[LDA] Rb2TeO4 (I4/mmm): electron band mass = 0.69 m_0
[r2SCAN+D4] C14H8S6 (P21/c), at 1 GPa: electron band mass = 2.09 m_0